| Formula | Space group | System | Functional | Result |
|---|---|---|---|---|
| rhombohedral trisodium thioantimonite (Na3SbS3) | R3c | - | r2SCAN+rVV10 | total magnetic moment per atom 0.00 μB/atom |
| orthorhombic P2 S6 Sn1 | Pnn2 | - | r2SCAN+rVV10 | E_form -0.33 eV/atom |
| wurtzite-kesterite copper zinc silicon selenide | - | - | HSE06 with spin-orbit coupling | offset of the lowest direct bandgap above the fundamental bandgap (HSE06 hybrid functional with spin–orbit interaction) 0.00 eV; SOC-induced band gap narrowing (HSE06) 0.08 eV |
| YRuPO | P4/nmm | - | DFT-PBEsol | ρph(300 K) along the most conductive axis 34.42 μΩ-cm; electrical resistivity anisotropy ratio (max/min) 36.12; Ziman resistivity ρe-ph at T = 77 K 7.57 μΩ-cm; temperature coefficient of the phonon-limited resistivity at 300 K 0.38 % per K; electron mean free time in the Drude model at 300 K 11.7 fs; PBEsol plasma energy 2.86 eV |
| monoclinic PtSnO4 (platinum tin oxide) | P2/m | - | DFT-HSE06 | calculated electronic band gap 1.54 eV |
| orthorhombic AcPd5P3 (actinium palladium phosphide) | Cmcm | - | DFT-r2SCAN | crystallographic density Dx 9.11 g/cm^3; decomposition energy (negative if stable) 15 meV atom⁻¹; cohesive energy 4.58 eV/atom; density of states at the Fermi level 0.52 per eV per atom |
| WTeO5 | Cc | - | r2SCAN+rVV10 | mean atomic volume 13.7 A^3/atom |
| hexagonal PaRuSn intermetallic | P-62m | - | DFT-r2SCAN | E_form -0.57 eV/atom |
| tetragonal O4 Sb1 Th1 Y2 | P4/mmm | - | r2SCAN+rVV10 | crystallographic density Dx 6.99 g/cm^3; decomposition energy (negative if stable) 21 meV atom⁻¹; cohesive energy 7.11 eV/atom; density of states at the Fermi level 0.08 per eV per atom |
| monoclinic Cl3 Hg1 In1 Te1 | P21/m | gap: HSE06, wavelength: 589, thickness: 500 | HSE06 (with PBE's spin-orbit coupling added) | calculated offset of the smallest direct gap above the band gap in the presence of spin-orbit interaction 0.12 eV |
| orthorhombic Ba2LaGaO5 (barium lanthanum gallium oxide) | Ama2 | - | DFT-r2SCAN | largest principal value of the r2SCAN BTE lattice thermal conductivity tensor at 300 K 1.37 W m-1 K-1; phonon mean free path at 50% cumulative lattice thermal conductivity at 300 K (BTE, r2SCAN) 15.7 nm; average LTC at 300 K excluding isotope scattering, from r2SCAN Boltzmann transport calculations 1.32 W m-1 K-1; four-phonon scattering fraction for heat-carrying modes at 300 K from the Boltzmann transport equation with r2SCAN 17 % |
| trigonal PdHfS4 (palladium hafnium sulfide) | P-3m1 | - | r2SCAN+rVV10 | E_form -1.02 eV/atom |